| Compound | Case | Method | Remark | Oxygen-17 quadrupolar coupling C_Q [MHz] | Asymmetry ηQ of the quadrupole coupling tensor |
|---|---|---|---|---|---|
| amorphous InGaZnO4 of low density (5.53 g/cm³) | O atom (bonded to 2 Ga and 1 Zn at 1.86 to 2.20 Å), defect-free, quenched sample 4 | DFT (r2SCAN) | such values missed their lab check; a learned potential made the glass | 6.43 | 0.30 |